Calculated properties

MoAl$_{2}$ (P6$_{4}$22) was studied in MACE-MPA-0 (machine-learned potential), where its lowest ω$_{opt}$(Γ) (< 0 if imaginary) equals -53.79 cm⁻¹.

Within SOGGA11, Co$_{5}$NiAl$_{6}$ (Cmmm) is found to have a density of states within about 0.4 eV of the Fermi energy of 0.575 states/eV per atom.

Li$_{2}$SnGeS$_{4}$ (Cm) (-1.5% (100) biaxial strain, out-of-plane dimension fixed) was studied in DFT-PBEsol, where its electron band mass equals 0.39 mₑ.

TlHBr2 (I4/mcm) was studied in DFT (r2SCAN), where its reciprocal of the direction-averaged inverse hole effective mass equals 0.600 mₑ.

CaAl$_{2}$SiO$_{6}$ (Cc) was studied in DFT-PBEsol, where its average volume per atom equals 10.6 Å³/atom.

Ba$_{2}$GaSn$_{2}$ (Cmc2$_{1}$) was studied in DFT-PBEsol, where its enthalpy of formation equals -0.52 eV/atom.

RuCoPbO$_{6}$ (P312) (uniaxial strain ∥ [0001]: -0.75%) was studied in PBEsol+DMFT, where its theoretical VBM–CBM gap equals 0.00 eV.

W$_{6}$PtRh (P4/mmm) (uniaxial strain ∥ [001]: -2%) was studied in PET-OMat-S (machine-learned potential), where its average volume per atom equals 15.7 Å³/atom.

SnSiSe (P4/nmm) was studied in DFT-PBEsol, where its average volume per atom equals 21.6 Å³/atom.

yttrium oxide bromide (P4/nmm) was studied in r2SCAN+D3(BJ), where its average volume per atom equals 20.1 Å³/atom.

BaIrPtO$_{6}$ (P312) (ε$_{biax}$ = +0.5% in the (0001) plane) was studied in r2SCAN+rVV10, where its magnetization M equals 0.33 μB/atom.

Sn$_{4}$SSe$_{2}$Te (R3m) (in the unit cell of Ge$_{4}$SSe$_{2}$Te) was studied in DFT (r2SCAN) (remark: doubtful: the result may have an error that comes from the set-up or the analysis), where its average distance from the Sn site to its first coordination shell equals 2.881 Å.